Calculated properties

AlInO3 in P63/mmc, #194 | r²SCAN | density ρ: 5.80 g cm⁻³ | formation energy with respect to competing phases: 32 meV per atom | atomisation energy per atom: 5.45 eV per atom